Simulation summary

| Crystal | Space group | System | Method | Remark | Result |
|---|---|---|---|---|---|
| orthorhombic Br3Cs | Pnma, no. 62 | holes in the valence band | r2SCAN + spin-orbit coupling | - | Seebeck coefficient at 600 K (doping 1e+18 per cm³) 754 μV/K; Seebeck coefficient at 600 K (doping 1e+19 per cm³) 555 μV/K; Seebeck coefficient at 600 K (doping 1e+20 per cm³) 356 μV/K; Seebeck coefficient at 600 K (doping 1e+21 per cm³) 153 μV/K |
| CaIn2 | P63/mmc | - | r2SCAN | - | vibrational free energy (50 K) 21 meV/atom; vibrational free energy (100 K) 16 meV/atom; vibrational free energy (200 K) -10 meV/atom; vibrational free energy (298 K) -47 meV/atom; vibrational free energy (600 K) -205 meV/atom; vibrational free energy (1000 K) -475 meV/atom |
| orthorhombic Cu2RbTaTe4 | Ama2, no. 40 | holes in the valence band | HSE06 + spin-orbit coupling | - | Seebeck coefficient at 600 K (doping 1e+18 per cm³) 616 μV/K; Seebeck coefficient at 600 K (doping 1e+19 per cm³) 419 μV/K; Seebeck coefficient at 600 K (doping 1e+20 per cm³) 229 μV/K; Seebeck coefficient at 600 K (doping 1e+21 per cm³) 84 μV/K |
| rhombohedral Cu2MgS8Sn3 | R-3m, no. 166 | - | r2SCAN | - | rms displacement at 298 K (S, c) 0.088 Å; rms displacement at 298 K (S, perpendicular to c) 0.085 Å |
| trigonal BaHfO8V2 | P-3m1, no. 164 | free carriers (electrons) | HSE06 + spin-orbit coupling | - | highest power factor over relaxation time (with a coefficient of at least 100 microvolt per K, 300 K) 8.0 ×10¹⁰ W/(m K² s) |
| orthorhombic GeRhTa | Pnma, no. 62 | - | r2SCAN | - | vibrational free energy (50 K) 32 meV/atom; vibrational free energy (100 K) 29 meV/atom; vibrational free energy (200 K) 11 meV/atom; vibrational free energy (298 K) -18 meV/atom; vibrational free energy (600 K) -149 meV/atom; vibrational free energy (1000 K) -382 meV/atom |
| orthorhombic LiNO3·3H2O | Cmcm, no. 63 | holes in the valence band | HSE06 + spin-orbit coupling | The holes are so heavy that they may hop rather than move in bands, which the calculation assumes | Seebeck coefficient at 600 K (doping 1e+18 per cm³) 813 μV/K; Seebeck coefficient at 600 K (doping 1e+19 per cm³) 615 μV/K; Seebeck coefficient at 600 K (doping 1e+20 per cm³) 416 μV/K; Seebeck coefficient at 600 K (doping 1e+21 per cm³) 215 μV/K |
| tetragonal CaF8LiU | I-4, no. 82 | - | r2SCAN+U | without LO-TO splitting | highest zone-center phonon frequency 546 cm-1 |
| tetragonal CaN2Ti | P4/nmm, no. 129 | - | r2SCAN | has imaginary modes | most imaginary phonon frequency -22 cm-1; highest phonon frequency 877 cm-1; highest longitudinal phonon frequency at gamma 877 cm-1 |
| orthorhombic Se4SrY2 | Cmcm, no. 63 | absolute temperature 600 K | r2SCAN+rVV10 | - | cubic forces at classical thermal displacements percent of harmonic 27; four phonon percent of heat carrying phonons scattering 25; tunnelling percent of conductivity 26 |
| tetragonal IPdTe | P42/mmc, no. 131 | - | r2SCAN | - | highest phonon energy 26 meV |
| triclinic As2CoCu2O8 | P-1, no. 2 | - | HSE06 | - | electronic permittivity 3.57; refractive index 1.89; birefringence 0.144; reflectance below the gap 0.095; electronic polarisability 17.0 Å³ per formula unit |
| monoclinic Hf2MnSe6Tl2 | C2/m, no. 12 | - | r2SCAN+rVV10 | - | net magnetic moment 0.00 μB/atom |
| orthorhombic ordered Sr0.5Ca1.5Ge | Pmc21, no. 26 | - | r2SCAN | signs depend on the cell's orientation | piezoelectric strain coefficient (d15) 10.5 pC/N; piezoelectric strain coefficient (d24) -5.7 pC/N; piezoelectric strain coefficient (d31) 2.3 pC/N; piezoelectric strain coefficient (d32) -6.9 pC/N; piezoelectric strain coefficient (d33) 6.3 pC/N |
| cubic InLi2Mg | Fm-3m, no. 225 | - | r2SCAN | - | phonon energy below which half of the resistivity at 77 K lies 9.5 meV |
| monoclinic AgSrTe3Y | P21/m, no. 11 | - | r2SCAN+rVV10 | - | rms displacement along one axis at 0 K (Ag) 0.049 Å; rms displacement along one axis at 0 K (Sr) 0.047 Å; rms displacement along one axis at 0 K (Y) 0.042 Å; rms displacement along one axis at 0 K (Te) 0.040 Å |
| rhombohedral NaNbO6Sr3 | R-3c, no. 167 | free carriers (electrons) | r2SCAN + spin-orbit coupling | - | Seebeck coefficient at 600 K (doping 1e+18 per cm³) -747 μV/K; Seebeck coefficient at 600 K (doping 1e+19 per cm³) -549 μV/K; Seebeck coefficient at 600 K (doping 1e+20 per cm³) -351 μV/K; Seebeck coefficient at 600 K (doping 1e+21 per cm³) -158 μV/K |
| triclinic BaF12Sb2 | P-1, no. 2 | - | r2SCAN and r2SCAN+rVV10 | - | electronic permittivity 2.22; ionic permittivity 3.54; refractive index 1.49; birefringence 0.022; reflectance below the gap 0.039; electronic polarisability 14.3 Å³ per formula unit |
| Sr3SnS4 | Pmm2 | - | HSE06 | - | electronic permittivity 6.31; refractive index 2.51; birefringence 0.321; reflectance below the gap 0.185; electronic polarisability 32.6 Å³ per formula unit |
| monoclinic La3O12Sc4Y | Pm, no. 6 | absolute temperature 300 K | r2SCAN | - | cubic forces at classical thermal displacements percent of harmonic 13; four phonon percent of heat carrying phonons scattering 8; tunnelling percent of conductivity 13 |
| tetragonal AgCd2GaSe4 | I-42m, no. 121 | - | r2SCAN and r2SCAN+rVV10 | signs depend on the cell's orientation | Pockels coefficient (r41) 3.87 pm/V; Pockels coefficient (r63) 3.43 pm/V |
| LiAlGe | F-43m | - | r2SCAN | - | strongest infrared line 299 cm-1; strongest infrared line's intensity 898 km/mol; total infrared intensity 989 km/mol; highest polar longitudinal frequency 354 cm-1 |
| monoclinic CaCoLaNbO6 | Pc, no. 7 | absolute temperature 300 K | r2SCAN+U | - | frequency below which heat is carried in 100 nm grains (50%) 61 cm-1; frequency below which heat is carried in 100 nm grains (90%) 244 cm-1 |
| monoclinic LaP5 | P21/m, no. 11 | - | HSE06 + spin-orbit coupling | - | undoped Seebeck coefficient (300 K) -5 μV/K; undoped Seebeck coefficient (600 K) -55 μV/K; undoped Seebeck coefficient (900 K) -57 μV/K |
| orthorhombic BiCa2Na3O6 | Fddd, no. 70 | absolute temperature 600 K | r2SCAN | - | lattice thermal conductivity (a) 2.0 W/(m K); lattice thermal conductivity (b) 2.0 W/(m K); lattice thermal conductivity (c) 2.0 W/(m K) |
| trigonal As2CaZn2 | P-3m1, no. 164 | - | r2SCAN | - | band gap's slope at 300 K (by thermal expansion) -0.07 meV/K; band gap's zero point shift (by thermal expansion) -13 meV; band gap's shift at 300 K (by thermal expansion) -25 meV |
| orthorhombic NiP3Si2 | Imm2, no. 44 | - | r2SCAN | - | electron phonon coupling lambda 0.20; three lowest branches share of lambda 58 %; superconducting temperature 0.00 K; superconducting temperature anisotropic 0.00 K; Sommerfeld coefficient with phonon enhancement 3.5 mJ/(K² mol of formula units); states of both spins at Fermi level 0.21 per eV per atom |
| monoclinic CCsF3O | P21/c, no. 14 | holes in the valence band | r2SCAN + spin-orbit coupling | The holes are so heavy that they may hop rather than move in bands, which the calculation assumes | Seebeck coefficient at 900 K (doping 1e+18 per cm³) 903 μV/K; Seebeck coefficient at 900 K (doping 1e+19 per cm³) 705 μV/K; Seebeck coefficient at 900 K (doping 1e+20 per cm³) 506 μV/K; Seebeck coefficient at 900 K (doping 1e+21 per cm³) 307 μV/K |
| monoclinic Ca2InO6Ru | P21/c, no. 14 | - | r2SCAN and HSE06 | - | highest polar longitudinal frequency 737 cm-1 |
| hexagonal GeLi8O6 | P63cm, no. 185 | absolute temperature 300 K | r2SCAN | - | cubic forces at classical thermal displacements percent of harmonic 21; four phonon percent of heat carrying phonons scattering 4; tunnelling percent of conductivity 11 |
| triclinic CoMgO8P2Sr | P-1, no. 2 | - | r2SCAN+U | - | mean on site force constant (Sr) 104 N/m; mean on site force constant (Mg) 153 N/m; mean on site force constant (Co) 189 N/m; mean on site force constant (P) 1005 N/m; mean on site force constant (O) 334 N/m |
| orthorhombic GeSe2 | Fdd2, no. 43 | absolute temperature 300 K | r2SCAN+rVV10 | - | lattice thermal conductivity (a) 0.62 W/(m K); lattice thermal conductivity (b) 0.52 W/(m K); lattice thermal conductivity (c) 0.29 W/(m K) |